the gas-phase formation of SiCl₃N(CH₃)₂ and H₂ from SiHCl₂N(CH₃)₂ and HCl by protonolysis was studied in ωB97X-D3(BJ), where its reacting Si-H bond length in reactant 1 equals 1.47 angstrom, its first-reactant Mayer bond order for the Si–H bond that undergoes reaction equals 0.95, its Si partial charge in the first reactant (Hirshfeld scheme) equals 0.37 e, its reacting H-Cl bond distance in reactant 2 equals 1.28 angstrom and its MBO(H–Cl) for the reacting bond in the second reactant equals 0.99.

Within B3LYP-D4/C-PCM, the transition state in the aqueous cleavage of the Si-H bond of Si-H on the dimer of a nine-atom cage cut from Si(100) and capped with H (a cluster model of silicon) by acid hydrolysis with H3O⁺ (3 further explicit waters, etchant at 1 mol/L, direct path with no adduct; at this point: Si-O forms, Si-H breaks and H transfer) is found to have a r(Si–H_leaving) of 1.706 angstrom, an imaginary-mode frequency ν_i (magnitude) of 883 cm⁻¹, a Si-O distance (forming bond) of 1.806 angstrom and an angle between the forming bond and the leaving-group bond of 81 degrees.